Calculated properties

HSE06-D3//r2SCAN+rVV10 run on Ta(NtBu)(NEt2)3 adsorbed on hydroxylated monoclinic HfO2(-111), with 2.3 terminal OH and 2.3 bridging OH per nm², coverage 0.57 per nm², intact (remark: not checked against measurements; at best metastable, as a reacted form is lower in r2SCAN+rVV10) finished: E_ads (negative for stable adsorption) = -1.81 eV
r2SCAN+rVV10 run on Ga(CH3)3 on the clean Co (0001) face, molecular adsorption, coverage 1.19 nm⁻² (remark: this method missed its lab check; at best metastable, as a reacted form is lower in r2SCAN+rVV10) finished: E_ads (negative for stable adsorption) = -1.22 eV